With r2SCAN meta-GGA, we obtain for a neutral Co interstitial in rock-salt InN (space group Fm-3m) (32-atom cell) a largest displacement of a host atom of 0.334 Å.
Calculations on the (110) surface plane of cubic ZrRhZnIn intermetallic (space group No. 216) (film thickness 6.9 Å) with DFT (PBEsol) yield an electronic density of states near the Fermi level (within about 0.2 eV) of 0.734 states/eV per atom.